DFT results

r2SCAN run on amorphous Si0.45Al0.25K0.16P0.14O1.7 (remark: a learned potential made the glass) finished: low-frequency dielectric constant = 5.14
r2SCAN run on amorphous B0.49Al0.26Si0.25O1.63 (remark: a learned potential made the glass) finished: low-frequency dielectric constant = 4.97
r2SCAN run on amorphous La0.4Ti0.32Ta0.28O1.94 (remark: a learned potential made the glass) finished: low-frequency dielectric constant = 22.1
r2SCAN run on amorphous lanthanum zirconium silicon yttrium oxynitride (Zr/(La+Zr+Si+Y) = 0.27, Si/(La+Zr+Si+Y) = 0.23, Y/(La+Zr+Si+Y) = 0.09, N/(N+O) = 0.26) (remark: a learned potential made the glass) finished: low-frequency dielectric constant = 21.6
r2SCAN run on amorphous Hf0.59Sc0.41O1.79 (remark: a learned potential made the glass) finished: low-frequency dielectric constant = 20.4
r2SCAN run on amorphous InZnSnOx (In:Zn:Sn = 61:20:19) (remark: a learned potential made the glass) finished: low-frequency dielectric constant = 15.8
r2SCAN run on amorphous Si80P14Al6 oxide (remark: a learned potential made the glass) finished: low-frequency dielectric constant = 4.01
r2SCAN run on amorphous Hf0.71La0.17Al0.12O1.86 (remark: a learned potential made the glass) finished: low-frequency dielectric constant = 20.9
r2SCAN run on amorphous lanthanum zirconium silicon oxynitride (Zr/(La+Zr+Si) = 0.39, Si/(La+Zr+Si) = 0.07, N/(N+O) = 0.45) (remark: a learned potential made the glass) finished: low-frequency dielectric constant = 26.0
r2SCAN run on amorphous Hf78Si9Ge5Te8 oxide (remark: a learned potential made the glass) finished: low-frequency dielectric constant = 17.2
r2SCAN run on amorphous Al0.87Zr0.13O1.57 (remark: a learned potential made the glass) finished: low-frequency dielectric constant = 10.3
r2SCAN run on amorphous Si0.66Mg0.19Al0.15O1.74 (remark: a learned potential made the glass) finished: low-frequency dielectric constant = 5.25